DFT results

Mg2HfZrN4 (P2/m) / r²SCAN / √⟨u_a²⟩ of Mg at 298 K: 0.068 Å / √⟨u_b²⟩ of Mg at 298 K: 0.077 Å / rms vibrational amplitude of magnesium in the c direction at 298 K: 0.077 Å / √⟨u_a²⟩ of Hf at 298 K: 0.060 Å / √⟨u_b²⟩ of Hf at 298 K: 0.051 Å / rms vibrational amplitude of hafnium in the c direction at 298 K: 0.051 Å
ternary skutterudite Ge3Ir2S3 / r²SCAN / ω_LO,max: 386 cm⁻¹
MgAl10O16 (R3m), electrons as charge carriers / r2SCAN + SOC / thermoelectric power at 900 K and a carrier density of 1e+18 cm⁻³: -521 μV/K / thermoelectric power at 900 K and a carrier density of 1e+19 cm⁻³: -325 μV/K / thermoelectric power at 900 K and a carrier density of 1e+20 cm⁻³: -145 μV/K
X2-LSO (C2/c), at 300 K / r²SCAN / median MFP of heat-carrying phonons: 34 nm / median heat-carrier speed: 2.5 km s⁻¹ / thermal-conductivity-weighted median phonon lifetime: 12 ps